When TaW2Mo5 intermetallic (I4/mmm, tetragonal) is calculated with DFT-LDA, the density of states within about 0.4 eV of the Fermi level is 0.498 states/eV per atom.
We ran r2SCAN meta-GGA on Mg2ScPd intermetallic (Cmcm, orthorhombic) and found that its density of states within about 0.4 eV of the Fermi level is 0.598 states/eV per atom.
We ran HSE06 hybrid DFT on a silicon dopant on a gold site in A15 AuTi3 (1 in every 8 substituted) and found that its density of states within about 0.4 eV of the Fermi level is 0.589 states/eV per atom.
When Sb substituting for Sn in ScRuPtSn (I-4m2) (1 in 8) is calculated with r2SCAN meta-GGA, the density of states within about 0.4 eV of the Fermi level is 0.285 states/eV per atom.
We ran HSEsol on Sc substituting for Ti in Ti2GaC MAX phase (P63/mmc) (1 in 16) and found that its density of states within about 0.4 eV of the Fermi level is 0.285 states/eV per atom.
We ran HSE06 hybrid DFT on a scandium dopant on a hafnium site in hafnium titanium niobium silicide Hf2TiNbSi8 (C222, orthorhombic) (1 in every 8 substituted) and found that its density of states within about 0.4 eV of the Fermi level is 0.215 states/eV per atom.
When the neutral beryllium vacancy (10-fold site) in Be17Hf2 intermetallic (R-3m, rhombohedral) (calculated in a cell of 38 atoms) is calculated with DFT-LDA, the density of states within about 0.4 eV of the Fermi level is 0.176 states/eV per atom.
We ran DFT (PBEsol) on the neutral vanadium vacancy (3-fold site) in V4C2Si (Cmcm, orthorhombic) (calculated in a cell of 42 atoms) and found that its density of states within about 0.4 eV of the Fermi level is 0.586 states/eV per atom.
We ran DFT (PBEsol) on a gallium dopant on a germanium site in calcium nickel silver germanide CaNiAgGe (P4/nmm, tetragonal) (1 in every 8 substituted) and found that its density of states within about 0.4 eV of the Fermi level is 0.595 states/eV per atom.
We ran DFT (PBEsol) on a copper dopant on a rhodium site (site 3 of 3) in Ru5Rh3Pt2 intermetallic (P3m1, trigonal) (Cu doping level: 16.7%) and found that its density of states within about 0.4 eV of the Fermi level is 1.113 states/eV per atom.
When the yttrium hafnium nitride Y4HfN5 (I4/m, tetragonal) is calculated with BEEF-vdW, the density of states within about 0.4 eV of the Fermi level is 0.145 states/eV per atom.
We ran HSE06 hybrid DFT on the neutral zinc vacancy in yttrium palladium zinc silicide Y3PdZn3Si2 (P31m, trigonal) (calculated in a cell of 27 atoms) and found that its density of states within about 0.4 eV of the Fermi level is 0.335 states/eV per atom.
We ran r2SCAN meta-GGA on an indium dopant on a zinc site (next to 9 Ni and 3 Zn) in Ni3Zn4 intermetallic (P63/m, hexagonal) (1 in every 16 substituted) and found that its density of states within about 0.4 eV of the Fermi level is 0.496 states/eV per atom.
When a bismuth dopant on a lead site in CdPb2S2Se (I4/mmm, tetragonal) (1 in every 10 substituted) is calculated with r2SCAN meta-GGA, the density of states within about 0.4 eV of the Fermi level is 0.170 states/eV per atom.
When Rh3Ni3Cu2Al8 intermetallic (P4/mmm, tetragonal) is calculated with HSEsol, the density of states within about 0.4 eV of the Fermi level is 0.277 states/eV per atom.
We ran DFT-LDA on the neutral ruthenium vacancy in ruthenium nickel boride Ru2NiB2 (P4/mbm, tetragonal) (calculated in a cell of 40 atoms) and found that its density of states within about 0.4 eV of the Fermi level is 0.636 states/eV per atom.
We ran DFT (PBEsol) on a fluorine dopant on a carbon site in GaHf4GeC2 (P-6m2, hexagonal) (1 in every 8 substituted) and found that its density of states within about 0.4 eV of the Fermi level is 0.342 states/eV per atom.
When a calcium dopant on a magnesium site in MgRh2Pt intermetallic (P4/mmm, tetragonal) (1 in every 8 substituted) is calculated with vdW-DF2, the density of states within about 0.4 eV of the Fermi level is 0.841 states/eV per atom.
When a neutral interstitial boron atom in niobium tungsten sulfide Nb3WS8 (Cm, monoclinic) (calculated in a cell of 36 atoms) is calculated with vdW-DF, the density of states within about 0.4 eV of the Fermi level is 0.394 states/eV per atom.
We ran r2SCAN meta-GGA on a ruthenium dopant on a rhodium site in TaMn4Rh intermetallic (F-43m, cubic) (1 in every 4 substituted) (remark: doubtful: the average over energy may be far from the value at the Fermi level itself, and can even change the other way) and found that its density of states within about 0.4 eV of the Fermi level is 1.105 states/eV per atom.
We ran r2SCAN meta-GGA on a neutral In vacancy (site 1 of 2) in Mg12PtIn3 (P4/mmm) (32-atom cell) and found that its density of states within about 0.4 eV of the Fermi level is 0.400 states/eV per atom.
When PtAu2 intermetallic (I4/mmm, tetragonal) is calculated with r2SCAN meta-GGA, the density of states within about 0.4 eV of the Fermi level is 0.428 states/eV per atom.
When a neutral Ir vacancy in NbIrNi4 (F-43m) (24-atom cell) is calculated with DFT (PBEsol), the density of states within about 0.4 eV of the Fermi level is 1.077 states/eV per atom.
We ran DFT (PBEsol) on La5ZrZn6Sn6 intermetallic (P-31m, trigonal) (middle impurity pair) and found that its density of states within about 0.4 eV of the Fermi level is 0.386 states/eV per atom and its interaction energy of the pair (negative for attraction) is -0.260 eV.
When the zirconium gallium selenide Zr2GaSe4 (P2/m, monoclinic) is calculated with r2SCAN meta-GGA, the density of states within about 0.4 eV of the Fermi level is 0.331 states/eV per atom.
When the neutral carbon vacancy (site 1 of 6) in tantalum niobium vanadium carbide Ta3NbV2C6 (P3m1, trigonal) (calculated in a cell of 48 atoms) is calculated with r2SCAN meta-GGA, the density of states within about 0.4 eV of the Fermi level is 0.394 states/eV per atom.
We ran r²SCAN-L on a lead dopant on an aluminum site in Ti2Al intermetallic (I4/mmm, tetragonal) (1 in every 9 substituted) and found that its density of states within about 0.4 eV of the Fermi level is 0.942 states/eV per atom.
When Sr2AgAuBi2 intermetallic (P-4m2, tetragonal) is calculated with TM, the density of states within about 0.4 eV of the Fermi level is 0.130 states/eV per atom and the energy of mixing from SrAuBi and SrAgBi in the F-43m structure is 2.145 meV/atom.
We ran DFT (PBEsol) on an indium dopant on a silicon site (next to 4 Ge) in Sn3Ge8Si3 (P1, triclinic) (1 in every 6 substituted) and found that its density of states within about 0.4 eV of the Fermi level is 0.126 states/eV per atom.
When Ba3LaIn4 intermetallic (P4/mmm, tetragonal) is calculated with MS1, the density of states within about 0.4 eV of the Fermi level is 0.730 states/eV per atom.
When the neutral copper vacancy (site 2 of 3) in copper niobium tungsten telluride Cu6NbWTe8 (P-4m2, tetragonal) (calculated in a cell of 32 atoms) is calculated with DFT (PBEsol), the density of states within about 0.4 eV of the Fermi level is 0.465 states/eV per atom.
We ran HISS on Y5RhAu4 (P4/mmm) and found that its density of states within about 0.4 eV of the Fermi level is 0.476 states/eV per atom.